First-principles data

Q: What does r2SCAN with HSE06 band edges give for S incorporated on the F sublattice (S$_{\mathrm{F}}$) in orthorhombic Mg$_5$(BO$_3$)$_3$F (Pnma) (remark: further charges may be stable)?
A: The (2+/3+) level relative to the valence band maximum is 1.15 eV, the (2+/3+) level's depth below the conduction band minimum is 6.11 eV, the (+/2+) level relative to the valence band maximum is 1.65 eV, the (+/2+) level's depth below the conduction band minimum is 5.62 eV, the (0/+) level relative to the valence band maximum is 2.29 eV and the (0/+) level's depth below the conduction band minimum is 4.98 eV.

Task: estimate the r2SCAN result for cubic Laves phase uranium dialuminide(1 1 1) surface (terminated by 3 Al, with U beneath).
Answer: work function Φ 4.4 eV

Q: What does r2SCAN give for the (110) surface of Nd2CdGe2 (P4/mbm) (ending in half a plane of Cd over Nd)?
A: The outward displacement of the outermost Cd atoms relative to the slab centre is -0.14 Å.

Task: estimate the r2SCAN result for the (0001) surface of Li2Pd (P6/mmm) (ending in half a plane of Li over Pd).
Answer: work function Φ 2.9 eV

Task: estimate the HSE06 result for rhombohedral tricalcium orthophosphate(01-12) surface (R-3m) (O-terminated, with Ca, O and P beneath, from the bulk band edges).
Answer: CBM depth below vacuum 0.4 eV

Q: What does r2SCAN give for the (110) surface of Sr4Ir6O19 (I23) (ending in O over Sr2O3 and, on the other side, ending in Ir over SrO2)?
A: The avg. surface energy γ$_s$ is 1.25 J/m² and the mean surface stress (f$_{xx}$ + f$_{yy}$)/2 (tension positive) is 0.5 N/m.

Task: estimate the r2SCAN+rVV10 result for Ba6RhAu (C2/m).
Answer: shortest Ba–Rh distance 3.04 Å and shortest Ba–Au distance 3.24 Å

Q: What does r2SCAN+rVV10 give for CoIrTe4 (P2/m)?
A: The shortest Co–Te distance is 2.55 Å and the shortest Ir–Te distance is 2.64 Å.

Task: estimate the r2SCAN with HSE06 band edges result for a La-on-Sc antisite (La$_{\mathrm{Sc}}$) in orthorhombic lanthanum scandium oxide (Pnma) (in the growth that favours it most).
Answer: formation energy (charge +2, Fermi level at VBM) 1.39 eV, formation energy (charge +1, Fermi level at VBM) 1.08 eV and formation energy (charge 0, Fermi level at VBM) 1.77 eV

Task: estimate the HSE06 result for a Zn vacancy defect (Vac$_{\mathrm{Zn}}$) in monoclinic strontium copper zinc oxide Sr$_9$Cu$_2$Zn$_4$O$_{14}$ (C2/m) (site 4i at 0.39 0 0.8) (remark: further charges may be stable).
Answer: (0/2+) level relative to the valence band maximum 0.64 eV, (0/2+) level's depth below the conduction band minimum 2.99 eV, (-/0) level relative to the valence band maximum 0.66 eV, (-/0) level's depth below the conduction band minimum 2.98 eV, (2-/-) level relative to the valence band maximum 0.76 eV and (2-/-) level's depth below the conduction band minimum 2.87 eV

Task: estimate the r2SCAN+rVV10 result for trigonal Nb$_3$TeBr$_3$Cl$_4$ (P3m1).
Answer: calculated monolayer energy gap 1.02 eV and calculated monolayer band gap with spin-orbit coupling 1.02 eV

Task: estimate the HSE06 result for Al incorporated on the Ga sublattice neighboring Li incorporated on the Ga sublattice (Al$_{\mathrm{Ga}}$–Li$_{\mathrm{Ga}}$) in wurtzite gallium mononitride (P6$_3$mc) (remark: another spin is within 0.1 eV).
Answer: net spin magnetic moment m$_s$ at defect charge +1 3 Bohr magnetons

Q: What does r2SCAN with HSE06 band edges give for a S vacancy defect (Vac$_{\mathrm{S}}$) in orthorhombic Ag$_2$BiSbS$_4$ (Imma) (site 8h at 0 0.0 0.75) (remark: further charges may be stable; By its imaginary polar vibration the perfect crystal would distort at 0 K, and these numbers are for the undistorted form)?
A: The zero-phonon line for hole capture in charge state +1 is 0.75 eV, the reorganization energy for hole capture by the q = +1 defect is 0.42 eV, the average vibrational quantum for hole capture by a center of charge +1 is 17 meV, the lower-bound Huang-Rhys factor for capture of a hole by the defect with charge +1 is 23.8 and the classical energy barrier for hole capture by multiphonon emission at charge +1 is 0.07 eV.

Task: estimate the r2SCAN result for orthorhombic europium bismuth sulfide EuBi$_2$S$_4$(0 0 1) surface (Pnma) (S-terminated, with S and Eu beneath).
Answer: mean tensile surface stress (τ$_{11}$ + τ$_{22}$)/2 0.5 N/m

Q: What does r2SCAN give for Sr4Al6O12Te (I-43m)?
A: The formation enthalpy is -3.2 eV/atom.

Q: What does RPA+ on r2SCAN's orbitals give for W diffusing interstitially in orthorhombic yttrium(III) fluoride (+2 charge state, unpaired electrons: 2) (remark: this method missed its lab check)?
A: The E$_m$ along [0 1 0] is 1.89 eV.

Q: What does r2SCAN+rVV10 give for orthorhombic barium dysprosium copper telluride BaDyCuTe$_3$(0 0 1) surface (Cmcm) (terminated by a half layer of BaCuTe, with Te beneath)?
A: The surface energy is 0.6 J/m².

Task: estimate the r2SCAN result for monoclinic lanthanum copper phosphide La$_2$Cu$_2$P$_3$(0 0 1) surface (C2/m) (La-terminated, with P beneath).
Answer: outward displacement of the outermost La atoms relative to the slab centre -0.14 Å

Task: estimate the r2SCAN with HSE06 band edges result for F incorporated on the O sublattice (F$_{\mathrm{O}}$) in monoclinic lithium metahafnate (C2/c) (site 8f at 0.23 0.42 0.51) (remark: further charges may be stable).
Answer: zero-phonon line for hole capture in charge state 0 5.34 eV, reorganization energy for hole capture by the q = 0 defect 1.37 eV, average vibrational quantum for hole capture by a center of charge 0 65 meV, lower-bound Huang-Rhys factor for capture of a hole by the defect with charge 0 21.2, classical energy barrier for hole capture by multiphonon emission at charge 0 2.89 eV and luminescence band maximum for radiative capture of a hole by the defect with charge 0 3.97 eV

Q: What does r2SCAN give for the (101) surface of SrIr2Ge2 (I4/mmm) (ending in half a plane of Sr over Ir)?
A: The surface energy is 1.5 J/m².

Task: estimate the r2SCAN result for hexagonal Hf-Ta-Al compound Hf$_2$Ta$_2$Al$_3$(10-11) surface (P6/mmm) (terminated by a half layer of Al, with Ta beneath).
Answer: mean tensile surface stress (τ$_{11}$ + τ$_{22}$)/2 2.5 N/m

Q: What does r2SCAN with HSE06 band edges give for Ti incorporated on the Zn sublattice (Ti$_{\mathrm{Zn}}$) in rhombohedral IGZO (R3m) (in the growth that favours it most) (remark: further charges may be stable)?
A: The formation energy for E$_F$ in the middle of the band gap is -2.38 eV.

Q: What does RPA+ on r2SCAN's orbitals give for Mo diffusing interstitially in zinc-blende gallium monoarsenide (+2 charge state, unpaired electrons: 2) (remark: If the spin changes on the way, to 4 unpaired electrons, the barrier in r2SCAN could be as low as 1.17 eV; If the spin changes on the way, to 4 unpaired electrons, the barrier in HSE06 could be as low as 1.20 eV)?
A: The activation energy for 3D migration is 1.74 eV.

Task: estimate the HSE06 result for Sb on Si's site next to interstitial Si in diamond cubic Si (Fd-3m) (remark: the host may rearrange around Sb_Si–Si_i(-1)).
Answer: (-/0) level relative to the valence band maximum 0.82 eV and (-/0) level's depth below the conduction band minimum 0.32 eV